Simulation summary

formula, space group, system, theory, remark, result
monoclinic HfO2, P21/c, "Sr on Hf's site next to interstitial Li, net spin 0 μB at charge +1 and 1 μB at charge 0", HISS, "one charge is never the lowest (negative U); the carrier changes its orbital on the way; one vibration describes it poorly; the host also self-traps holes; from an extrapolated curve; such barriers missed their lab check, and real ones can be far lower", Marcus activation energy for hole capture by the defect in charge state 0 0.28 eV
β-gallium(III) oxide, -, "Li_Ga-V_O pair, O site with 3 Ga neighbours at a mean 1.91 Å and Ga site with 6 O neighbours at a mean 2.00 Å, magnetic moment 1 μ_B at q = -1 and 0 μ_B at q = -2, metastable configuration at q = -2", r2SCAN, "one charge is never the lowest (negative U); the host also self-traps holes; such barriers missed their lab check, and real ones can be far lower", Marcus activation energy for hole capture by the defect in charge state -2 0.26 eV